DFT results

| Crystal | Space group | Case | Method | Result | expt. |
|---|---|---|---|---|---|
| intermetallic Fe2PtPd | Pmmm, orthorhombic | - | MACE-MPA-0 (machine-learned potential) | G_VRH 80.54 GPa; aggregate Young's modulus Y (VRH) 211.3 GPa | - |
| Ca2ZrTiO6 (calcium zirconium titanium oxide) | P4/mmm, tetragonal | with the lattice vectors of Pb2ZrTiO6 | MACE-MPA-0 (machine-learned potential) | G_VRH 76.36 GPa; aggregate Young's modulus Y (VRH) 193.0 GPa; elastic constant C11 237.2 GPa; elastic constant C12 101.3 GPa; elastic constant C13 72.85 GPa; elastic constant C33 258.4 GPa | - |
| open-framework Si (Si24) | - | - | PET-OMat-S (machine-learned potential) | G_VRH 45.25 GPa; aggregate Young's modulus Y (VRH) 113.0 GPa; ΔE (vs. C2/m phase) 19.07 meV atom⁻¹; ν_VRH 0.248; Vickers hardness (empirical model) 6.833 GPa; longitudinal acoustic velocity (polycrystalline average) 7.988 km s⁻¹ | Si (Fd-3m): shear modulus 66.6 GPa (isotropic aggregate from single-crystal elastic data), Young's modulus 160 GPa (300 K, nominal value), Poisson's ratio 0.27 (298 K), Vickers hardness 11.7 GPa (175 g load), longitudinal speed of sound 9 km/s (anisotropic) |
| vacancy-ordered double perovskite Cs2SnBr6 | - | - | MACE-MPA-0 (machine-learned potential) | G_VRH 5.96 GPa; aggregate Young's modulus Y (VRH) 14.74 GPa; elastic constant C11 17.66 GPa; elastic constant C12 5.13 GPa; elastic constant C44 5.77 GPa; ν_VRH 0.236 | - |